A complex of iron at an interstitial site and hydrogen at an interstitial site in c-Si (charge +2, spin 3/2, about Cs symmetry, nucleus: Si with 4 Si at 2.35 to 2.41 Å and 1 Fe at 2.77 Å, 2.77 Å from the atom with the most spin, mean of 2 alike) was studied in PBEsol on HSE06 geometries (remark: the isotropic part lacks core polarization), where its ²⁹Si a_iso equals -3.44 MHz and its anisotropic ²⁹Si hyperfine constant b (A∥ = a + 2b) equals -0.73 MHz.